Task: estimate the r2SCAN+rVV10 result for BaCa$_2$Cl$_6$ in P-31m.
Answer: D$_{calc}$ 2.56 g/cm³, formation energy with respect to competing phases 47 meV atom⁻¹ and atomisation energy per atom 4.45 eV atom⁻¹

Q: What does DFT (r2SCAN) give for half-Heusler ScAuSn in F-43m?
A: The D$_{calc}$ is 8.87 g/cm³, the formation energy with respect to competing phases is -167 meV atom⁻¹ and the atomisation energy per atom is 4.42 eV atom⁻¹.

Q: What does r2SCAN+rVV10 give for Ag2PtCl6 (silver hexachloroplatinate(IV)) in P-31m?
A: The D$_{calc}$ is 5.28 g/cm³ and the atomisation energy per atom is 2.94 eV atom⁻¹.

Experiment gives WC (P-6m2) a density of 15630 kg/m³ (298 K) and a cohesive energy of 376 kcal/mol, or 8.15 eV per atom.
Q: What does DFT (r2SCAN) give for hexagonal tungsten carbide in P-6m2?
A: The D$_{calc}$ is 15.61 g/cm³, the formation energy with respect to competing phases is -172 meV atom⁻¹, the atomisation energy per atom is 7.97 eV atom⁻¹ and the DOS at the Fermi level is 0.14 per eV per atom.

Task: estimate the r2SCAN+rVV10 result for Cd3ZnTe4 in I-42m.
Answer: D$_{calc}$ 5.77 g/cm³, formation energy with respect to competing phases 4 meV atom⁻¹ and atomisation energy per atom 2.48 eV atom⁻¹

Q: What does DFT (PBEsol) give for ZrCu$_2$Zn in Fm-3m?
A: The D$_{calc}$ is 8.21 g/cm³ and the DOS at the Fermi level is 0.32 per eV per atom.

Task: estimate the DFT-LDA result for K$_2$UZrO$_6$ in Fm-3m.
Answer: D$_{calc}$ 5.89 g/cm³

Q: What does DFT (r2SCAN) give for Li$_2$ZnSi in F-43m?
A: The D$_{calc}$ is 3.29 g/cm³ and the atomisation energy per atom is 2.61 eV atom⁻¹.

When NiTe (P63/mmc) is measured, the cohesive energy is 660 kJ/mol (heats of formation). When NiTe (imgreite, P63/mmc) is measured, the density is 8.47 g/cm³ (calculated from X-ray cell).
Q: What does r2SCAN+rVV10 give for NiTe in F-43m?
A: The D$_{calc}$ is 6.89 g/cm³, the formation energy with respect to competing phases is 159 meV atom⁻¹, the atomisation energy per atom is 3.76 eV atom⁻¹ and the DOS at the Fermi level is 0.88 per eV per atom.

Task: estimate the DFT (r2SCAN) result for KNi$_3$Sn$_5$ in P6/mmm.
Answer: D$_{calc}$ 6.20 g/cm³, formation energy with respect to competing phases 38 meV atom⁻¹, atomisation energy per atom 3.64 eV atom⁻¹ and DOS at the Fermi level 0.61 per eV per atom

Q: What does DFT (r2SCAN) give for GdIr$_4$B$_4$ in P4$_2$/n?
A: The D$_{calc}$ is 13.99 g/cm³, the formation energy with respect to competing phases is -30 meV atom⁻¹, the atomisation energy per atom is 6.98 eV atom⁻¹ and the DOS at the Fermi level is 0.23 per eV per atom.

Task: estimate the optB86b-vdW result for NaPbSeBr in P4/nmm.
Answer: D$_{calc}$ 5.67 g/cm³ and formation energy with respect to competing phases 33 meV atom⁻¹

When Hg2TeO3 (Pma2) is measured, the density is 8.12 g/cm³ (magnolite, X-ray).
Q: What does r2SCAN+rVV10 give for Hg$_2$TeO$_3$ (mercury(I) tellurite) in Pma2?
A: The D$_{calc}$ is 8.22 g/cm³, the formation energy with respect to competing phases is 45 meV atom⁻¹ and the atomisation energy per atom is 2.78 eV atom⁻¹.

Q: What does r2SCAN+rVV10 give for ScB (scandium monoboride) in P6$_3$/mmc?
A: The D$_{calc}$ is 3.37 g/cm³, the formation energy with respect to competing phases is 31 meV atom⁻¹, the atomisation energy per atom is 5.92 eV atom⁻¹ and the DOS at the Fermi level is 0.57 per eV per atom.

Q: What does DFT-LDA give for L12 TaRh$_3$?
A: The D$_{calc}$ is 14.59 g/cm³ and the DOS at the Fermi level is 0.48 per eV per atom.

Task: estimate the DFT (r2SCAN) result for TiGeO$_3$ in R-3.
Answer: D$_{calc}$ 3.86 g/cm³, formation energy with respect to competing phases 94 meV atom⁻¹ and atomisation energy per atom 5.86 eV atom⁻¹

When NaF (Fm-3m) is measured, the density is 2.79 g/cm³ (villiaumite, cubic) and the cohesive energy is 182 kcal/mol, or 3.95 eV per atom.
Q: What does r2SCAN+rVV10 give for rock-salt NaF in Fm-3m?
A: The D$_{calc}$ is 2.92 g/cm³, the formation energy with respect to competing phases is -625 meV atom⁻¹ and the atomisation energy per atom is 3.99 eV atom⁻¹.

Task: estimate the DFT (r2SCAN) result for RePoS in F-43m.
Answer: D$_{calc}$ 10.26 g/cm³, formation energy with respect to competing phases 14 meV atom⁻¹, atomisation energy per atom 4.55 eV atom⁻¹ and DOS at the Fermi level 0.07 per eV per atom

In experiments on K2Sn2O3 (R-3m), the density is 3.98 g/cm³ (rhombohedral).
Q: What does DFT (r2SCAN) give for rhombohedral K$_2$Sn$_2$O$_3$?
A: The D$_{calc}$ is 4.05 g/cm³, the formation energy with respect to competing phases is 5 meV atom⁻¹ and the atomisation energy per atom is 3.98 eV atom⁻¹.

Q: What does r2SCAN+U give for Tl$_2$MnVI$_6$ in R-3?
A: The D$_{calc}$ is 5.72 g/cm³ and the formation energy with respect to competing phases is 76 meV atom⁻¹.

Experiment gives TlS (tetragonal, I4/mcm) a density of 7.62 g/cm³.
Task: estimate the r2SCAN+rVV10 result for TlS (thallium monosulfide) in R-3m.
Answer: D$_{calc}$ 7.94 g/cm³, formation energy with respect to competing phases 3 meV atom⁻¹, atomisation energy per atom 3.04 eV atom⁻¹ and DOS at the Fermi level 0.07 per eV per atom

As measured, LiReO4 (P-1) has a density of 4.81 g/cm³.
Q: What does r2SCAN+rVV10 give for LiReO4 in P2/c?
A: The D$_{calc}$ is 6.65 g/cm³, the formation energy with respect to competing phases is 18 meV atom⁻¹ and the atomisation energy per atom is 5.48 eV atom⁻¹.

Q: What does DFT (r2SCAN) give for PaON in F-43m?
A: The D$_{calc}$ is 11.01 g/cm³, the formation energy with respect to competing phases is 14 meV atom⁻¹ and the atomisation energy per atom is 7.68 eV atom⁻¹.

Task: estimate the DFT (r2SCAN) result for La$_2$ThIn in P4/mmm.
Answer: D$_{calc}$ 8.18 g/cm³, atomisation energy per atom 4.34 eV atom⁻¹ and DOS at the Fermi level 1.329 per eV per atom